Computed values

- vapor-phase ligand metathesis of SiHCl(CH3)2 with BH3 giving SiH2ClCH3 and BH2CH3: ωB97X-D3(BJ) R_Si–C (reacting bond in reactant 1) 1.86 Å, BO_Mayer(Si–C) of the reacting bond in reactant 1 1.13, atomic charge of Si in the first reactant from Hirshfeld population analysis 0.37 e, reacting B-H bond distance in reactant 2 1.20 Å, Mayer bond order of the reacting B-H bond in the second reactant 0.98, charge on the boron centre in the second reactant by Hirshfeld partitioning 0.18 e
- NbSi2 (#180), Ga in an interstitial position: RPBE on r2SCAN geometries (remark: not checked against measurements; it pushes an atom of Si off its site) solution energy of Ga relative to bulk Ga 3.55 eV
- amorphous In-Ga-O with In:Ga = 1:2, O atom (of a hydroxyl; neighbours Ga at 1.86 Å (which has 4 O), Ga at 1.88 Å (5 O); H at 0.994 Å; 0.99 Å from the defect) at interstitial H (charge +1; as a hydroxyl; nearest metals Ga at 2.5 Å, Ga at 2.6 Å, Ga at 2.8 Å, Ga at 2.9 Å and In at 3.1 Å), 1 eV broadening, energies calibrated against the measured ZnO peak: r2SCAN with half a core hole (remark: not checked against measurements; a learned potential made the glass; includes a lasting rearrangement of the glass) X-ray absorption cross-section σ at O K-edge peak 1 of 3 1.07 Mb, maximum cross-section σ_max of O K-edge absorption peak 2 of 3 0.96 Mb, O K-edge XAS peak height (absolute cross section, 3rd of 3 peaks) 1.08 Mb
- gaseous MoO2, name: molybdenum dioxide: PBE0-D3(BJ)//ωB97X-D3(BJ) electron affinity (adiabatic) 2.06 eV
- single As-for-Si substitution 3.8 Å under the mixed Co–Si termination of CoSi2(110): BEEF-vdW on rescaled rev-vdW-DF2 geometries (remark: the same calculation in rev-vdW-DF2 missed its lab check on pure metals) formation energy of substitutional As at the Si site relative to AsH3(g) − 3/2 H2(g) and Si(s) 0.13 eV
- amorphous Ga-Zn-O with Ga:Zn = 2:1, O atom (bonded to 2 Ga and 1 Zn; 3.73 Å from the defect) at an O vacancy with one H 2.2 Å away (charge -1; as H on metal; the missing O was bonded to 2 Ga and 1 Zn; the metals nearest to the vacant site are Ga at 1.2 Å, Zn at 1.9 Å, Ga at 2.4 Å, Ga at 2.7 Å and Zn at 3.1 Å): LAK on r2SCAN geometries (remark: such values missed their lab check; a learned potential made the glass; metals trap two of the electrons) ¹⁷O quadrupolar coupling constant C_Q 4.73 MHz
- water-induced Ga–O bond scission in aqueous GaCl2(H2O)-OGa(OH)2(H2O) (a molecular model of Ga2O3), +3 explicit H2O, pure H2O, hydrolysis: ωB97M-V/SMD//B3LYP-D4 (remark: this method missed its lab check; includes the metal's uptake of water; the metal may hold too few waters; forms with a further bridge, which can be much lower, were left out) electronic energy of the reactant complex relative to the isolated reactants -59.7 kJ mol⁻¹, ZPE-uncorrected electronic energy of the Ga–O scission saddle point relative to the separated-reactant limit -40.0 kJ mol⁻¹, electronic energy change from the isolated reactants to the product complex -58.2 kJ mol⁻¹
- ordered Mg0.25Zn0.75Se (#215), Zr-for-Zn substitution, alloy with an ordered atomic arrangement: DFT-HSE06 highest stable charge state 2 e, lowest stable charge state 0.00 e
- a Si dangling bond (backed by three Si) near the interface of HfSiO4 on Si(001), 0.6 Å into the Si from interface 1, the upper (001) face of Si against HfSiO4, total charge 0, reaction: among the atoms of Si• + HCl, a step that breaks Cl-H and forms Si-H: LC-ωPBE + transition-state theory with a kT/h prefactor (remark: one path at one site in one model; a more direct path may be much lower; not checked against measurements) common logarithm of the forward rate coefficient in s⁻¹, with zero-point correction, at 125 °C 10.7, common logarithm of the forward rate coefficient in s⁻¹, with zero-point correction, at 400 °C 11.8
- C-type Sc2O3, In in an interstitial position, ground-state configuration along the migration path: DFT-HSE06 (remark: a rival form or path lies close; not checked against measurements) charge-state +1 relaxation volume, Fermi level pinned to the valence band edge 18.4 Å³, relaxation volume ΔV_rel of the +1 charge state, Fermi energy at the conduction band edge 19.7 Å³
- hydroxyl-terminated α-Al2O3(0001) at a bridging OH coverage of 15.3 nm⁻², C atom (in a molecule with no bond to the surface; bonded to H, 2 C and Ru; one of 8 alike) of intact adsorbed Ru(EtCp)2, adsorbed at an areal density of 0.73/nm²: r2SCAN ΔSCF on r2SCAN+rVV10 geometries (remark: its lab check passed, but had no case like this) C 1s BE (vs. E_vac of the adsorbate-free surface, one-point calibration to experiment) 288.88 eV
- In-Ga-Zn oxide (amorphous, 5:1:3 metal atomic ratio), In atom (bonded to 5 O; 3.89 Å from the defect) at an O vacancy (charge +2; the missing O was bonded to 2 In and 2 Zn; nearest metals Zn at 2.4 Å, In at 2.6 Å, Zn at 2.6 Å, In at 2.7 Å and In at 3.3 Å): LAK on r2SCAN geometries (remark: such values missed their lab check, which had only other elements; a learned potential made the glass; includes a lasting rearrangement of the glass) ¹¹⁵In quadrupolar coupling constant C_Q -152 MHz
- cubic BP, Co in an interstitial position, charge state +1, 2 unpaired electrons, free-carrier scattering neglected, defect concentration 1 × 10²⁰ cm⁻³: r2SCAN + T-matrix and Boltzmann transport (remark: this method missed its lab check on dopants that give free carriers; leaves out scattering by the defect's spin or reorientation) average phonon-defect scattering rate at 1.5 THz 0.15 ns⁻¹, average phonon-defect scattering rate at 2 THz 0.52 ns⁻¹, average phonon-defect scattering rate at 3 THz 3.9 ns⁻¹, average phonon-defect scattering rate at 4 THz 25 ns⁻¹, average phonon-defect scattering rate at 6 THz 210 ns⁻¹, average phonon-defect scattering rate at 8 THz 70 ns⁻¹
- transition state of the gas-phase oxygen transfer Ir(EtCp)(CO) + N2O → IrO(EtCp)(CO) + N2, step 2 of the 2-step path with 2S+1 = 1: ωB97X-D3(BJ) scissile N–O bond distance 1.63 Å, nitrogen-oxygen bond order from Mayer analysis for the bond that the reaction breaks 0.52, distance between the Ir and O atoms that become bonded in the reaction 2.04 Å, Mayer bond order (MBO) of the Ir–O bond created during the reaction 0.87
- NiSi2 (Fm-3m), Ga migration by the interstitial mechanism: PBEsol on r2SCAN geometries (remark: not checked against measurements) migration barrier in all three dimensions 1.31 eV, highest saddle-point energy along the Ga diffusion path relative to bulk Ga 4.98 eV
- Pt2Si (#139), free-standing 0.2 nm thick (112) film, 1 monolayer, 300 K, transport along [1-10]: RPBE on rescaled r2SCAN geometries (remark: not checked against measurements) width-normalised ballistic conductance for a chemical potential shift of -0.2 eV 4.75 G₀/nm, width-normalised ballistic conductance for a chemical potential shift of -0.1 eV 3.04 G₀/nm, width-normalised ballistic conductance for a chemical potential shift of +0.1 eV 3.10 G₀/nm, width-normalised ballistic conductance for a chemical potential shift of +0.2 eV 3.22 G₀/nm